Simulation summary

AlRu$_{4}$Hf$_{3}$ [Pmmm] was studied in r²SCAN+SOC, where its density of states within about 0.4 eV of the Fermi energy equals 0.340 states/eV per atom. Within PBEsol, a neutral lanthanum-on-strontium antisite (LaSr) (site 2 of 2) in LaSr$_{2}$NaS$_{4}$ [P2/m] (32 atoms per supercell, pure elements as reference) is found to have a formation enthalpy of -0.24 eV. A sheet of In$_{2}$SiS$_{2}$Se [P$\bar{1}$] (1L nanosheet) was studied in HISS (remark: doubtful), where its directionally averaged hole effective mass (harmonic mean) equals 2.414 m₀. A neutral germanium-on-silicon antisite (GeSi) in ordered Sn$_{0.125}$Ge$_{0.75}$Si$_{0.125}$ [Amm2] (32-site supercell) was studied in HSE06, where its calculated width of the largest electronic gap close to E$_{F}$ equals 0.214 eV and its calculated electronic gap between occupied and empty levels equals 0.214 eV. Within r2SCAN, Cu$_{2}$BaP$_{2}$ [I4/mmm] is found to have a lattice constant a of 3.986 Å, a length of lattice vector c of 12.12 Å, a crystallographic density D$_{x}$ of 5.630 g/cm^3, an average distance from each atom to its closest neighbor of 2.541 Å and a smallest interatomic separation of 2.340 Å. Within EV93, the (101) surface of Sc5MnCu4 [P4/mmm] (12.5 Å film) is found to have a WF of 3.09 eV. Within PBEsol+D3(BJ), the (11-20) surface of In4P3As [R3m] (4.2 Å film) is found to have a calculated E$_{g}$ (direct) of 2.048 eV. Within rVV10, Au substituting for Sn in 2H-SnS2 [P-3m1] (1 in 9) (remark: doubtful) is found to have a total magnetic moment per cell of 0.333 μB and a maximum spin magnetic moment on a single atom of 0.086 μB. Within SOGGA11-X, a neutral ytterbium-on-potassium antisite (YbK) in YbK$_{2}$CsP$_{2}$O$_{8}$ [P$\bar{3}$m1] (28-site supercell) (remark: 4f levels left out; 4f moments left out) is found to have a calculated width of the largest electronic gap close to E$_{F}$ of 6.032 eV, a calculated electronic gap between occupied and empty levels of 1.319 eV, a total magnetic moment per cell of 1 μB and a maximum spin magnetic moment on a single atom of 0.250 μB. Measurements on ZrSiO4 (amorphous) find a band gap of 6.0 eV. Within ωB97X, reidite (ZrSiO4) [I41/a] is found to have a calculated width of the largest electronic gap close to E$_{F}$ of 11.46 eV and a calculated electronic gap between occupied and empty levels of 11.46 eV. Within PBEsol, Sn$_{2}$RuLa$_{5}$ [Pbam] is found to have a density of states within about 0.4 eV of the Fermi energy of 0.901 states/eV per atom, a G$_{VRH}$ of 23.76 GPa, a VRH Young's modulus of 61.99 GPa, a Poisson's ratio (Voigt–Reuss–Hill average) of 0.304, a polycrystalline longitudinal elastic wave velocity v$_{l}$ of 3.451 km/s and a polycrystalline transverse sound velocity of 1.830 km/s. Pt substituting for Ir in Mn4IrCoSi2 [P-4m2] (1 in 4) was studied in PET-OMat-S (machine-learned potential), where its substitutional energy equals 0.42 eV.